Simulation summary

With HSE06, we obtain for Cd3 Hg2 Mg1 Se2 Te4 (#1) an average bond length from Mg to its 4 closest atoms of 2.713 Å.
With r²SCAN, we obtain for Ca4MgZnP2As2 (Cm) an average bond length from Mg to its 4 closest atoms of 2.611 Å and an average bond length from Zn to its 4 closest atoms of 2.562 Å.